Ta3Pt4C [P-1, No. 2] by r2SCAN → density ρ 18.62 g cm⁻³, energy above the convex hull of competing phases 147 meV atom⁻¹, atomisation energy per atom 7.41 eV per atom, N(E_F) 0.48 per eV per atom